{"formula": "α-cristobalite SiO2(101) with 4.9 single silanols per nm²", "case": "reaction O-H* + Co(MeCp)2 → O-Co(MeCp)* + MeCpH (first ligand exchange), 1.63 nm² cell", "xc": "r2SCAN+rVV10", "remark": "this method missed its lab check on barriers; a spin crossing wasn't calculated; its electronic state is in doubt", "overall reaction barrier, maximum energy rise from any state to a subsequent state, including product desorption [eV]": 1.75}
{"formula": "inward diffusion of O at the Ru(10-11) surface", "case": "the most weakly bound atom of an adsorbed layer of 4.5 O atoms/nm² (3 per cell), with the others left on the surface, from its most stable site on the surface to that up to 2.15 Å deep", "xc": "RPBE on rescaled rev-vdW-DF2 geometries", "remark": "not checked against measurements", "effective barrier for the overall process, ZPE not included [eV]": 3.08}
{"formula": "H penetration into stepped Rh(211)", "case": "most weakly bound H adatom at a coverage of 9.9 atoms/nm² (7 per cell), the rest remaining adsorbed, from its most stable surface site to its most stable subsurface site within 2.15 Å of the surface", "xc": "rev-vdW-DF2", "remark": "not checked against measurements; the saddle leads to a state with another adatom moved", "effective barrier for the overall process, ZPE not included [eV]": 0.79, "ZPE(TS) − ZPE(IS) [eV]": 0.04, "kinetic prefactor (300 °C) [s⁻¹]": 7.8e+12}
{"formula": "β-phase Si3N4 (0001) surface functionalized with NH2 at 6.0 groups/nm² and NH at 6.0 groups/nm²", "case": "etch step (*N)2(*NH)SiCl + HCl(g) + H2O(g) → (*N)(*NH)SiCl2 + *NH + H2O(g) (HCl breaking the Si-N back bond (to *N), with H2O as the proton's relay), 1.50 nm² slab model", "xc": "HSE06-D3(BJ)//r2SCAN+rVV10", "remark": "r2SCAN+rVV10 missed its lab check on barriers; a better way to the gas may need less; a higher saddle may lie on the way; a proton is already shared or passed in the adsorbed state", "effective barrier (largest energy rise from an earlier to a later state along the pathway, including desorption) [eV]": 3.72}